PBEsol predicts that La3Hg3Sb4 (I-43d) has a density of states within about 0.4 eV of the Fermi energy of 0.550 states/eV per atom.
PBEsol predicts that In2AlGa2P4As (Cm) (+2.4% strain along the [100] axis, no transverse cell relaxation) has an electron effective mass m* of 0.08 m_0.
SOGGA11-X predicts that Na2MnF6 (P-31m) has a magnetic moment of 0.33 μ_B/atom.
MACE-MPA-0 (machine-learned potential) predicts that Ta6MoW4Co (Imm2) has an enthalpy of formation of -0.12 eV atom⁻¹.
r2SCAN+SOC gives Cu5Zn4In (P4/mmm) (+1.6% uniaxial strain along [110]) a density of states within about 0.2 eV of the Fermi energy of 0.225 states/eV per atom.
PBEsol gives Li2PbI4 (Imma) a K0 of 21 GPa.
r2SCAN+rVV10 predicts that Pt2NiSi3 (R3m) has an enthalpy of formation of -0.44 eV atom⁻¹.
r²SCAN predicts that CeAu2P2 (I4/mmm) has a V/N of 18.9 Å^3/atom.
TASK gives MgPb3S3Se (R3m) (+4.5% biaxial strain parallel to (0001), zero out-of-plane strain) an onset of the high-absorption region (α ≥ 10/μm) of 3.119 eV, a reflectance R at λ = 589 nm of 27.49 %, an index of refraction at 589 nm of 3.204, an extinction coefficient κ (λ = 589 nm) of 0.020, an index of refraction at 193 nm of 1.023 and an extinction coefficient κ (λ = 193 nm) of 1.734.
r2SCAN+SOC gives Au2ZnGa3 (Pn-3m) a V/N of 18.4 Å^3/atom.
LDA predicts that BC2V6 (R-3) (biaxially strained by +0.5% in the (0001) plane) has a density of states within about 0.2 eV of the Fermi energy of 0.861 states/eV per atom.
MACE-MPA-0 (machine-learned potential) gives Y2ZrP3 (P-3m1) a V/N of 21.1 Å^3/atom.